Computed values

GaN, Si_N by HSE06 -> Si displacement from the ideal lattice site, charge state +3 1.81 Å